An H atom (neighbours Zn at 1.75 Å (which has 5 O), Ga at 2.13 Å (4 O); nearest O at 2.22 and 2.32 Å) with the most spin in its sphere at interstitial H (charge 0; as H on metal; nearest metals Zn at 1.7 Å, Ga at 2.1 Å, Ga at 2.6 Å, Ga at 2.7 Å and Ga at 3.1 Å) in amorphous In-Ga-Zn-O (In:Ga:Zn = 1:4:1) was studied in HSE06 on r²SCAN geometries (remark: a learned potential made the glass; this form is never the stable one in HSE06), where its one-third of the trace of the ¹H hyperfine tensor equals 1062 MHz, its smallest-magnitude principal value of the ¹H hyperfine tensor equals 1060 MHz, its A_mid(¹H) (hyperfine principal value of intermediate magnitude) equals 1061 MHz and its largest-magnitude principal value of the ¹H hyperfine tensor equals 1065 MHz.